First-principles data

Formula & Symmetry & System & Method & Ionization potential [eV] \\
\hline
GeSiCSn & R3m & (11-20) surface, 3.8 Å film & PBEsol & 4.92 \\